First-principles data

According to r²SCAN+rVV10, Mg3BiAs2P (P-3m1) has a net spin moment of 0.0 μ_B/atom. At the DFT (r2SCAN) level, ordered Rb0.5Li0.5NO3 (R-3) shows an incompressibility of 24 GPa. According to r²SCAN+U, CrOsO4 (P2/c) has an incompressibility of 225 GPa. At the DFT (r2SCAN) level, Sn2GeSi (P21/m) shows an enthalpy of formation of 0.0 eV per atom.